With ωB97M-V/SMD//B3LYP-D4 with no outer waters, we obtain for [Ti(C$_{10}$H$_{14}$N$_2$O$_8$)(H$_2$O)$_2$]²⁺(aq) (dodecahedral, singlet, ligand bound by 2 amine N and 4 carboxyl O, protonated at carboxyl O ×2; ligand, in any protonation state: ethylenediaminetetraacetate) an intrinsic atomic orbital charge on Ti of 1.49 e, an intrinsic atomic orbital charge on the ethylenediaminetetraacetate ligand of 0.11 e, a mean intrinsic atomic orbital charge per water ligand of 0.20 e and an intrinsic atomic orbital charge on the most positive H of 0.457 e.